Computed values

fluorite-type CoSi2 (Fm-3m) by r2SCAN meta-GGA → modulus of rigidity 80 GPa, modulus of elasticity 212 GPa [measured: Young's modulus 160 GPa]
La2PtN2 (I4/mmm, #139) by r²SCAN+rVV10 → volume 17.7 Å³ per atom
HfZr2(111) slab (Cmcm, #63) by r2SCAN meta-GGA → surface energy 2.02 J m⁻²
Pb3Ru3O10 (P-3m1, #164) by r2SCAN meta-GGA → K0 150 GPa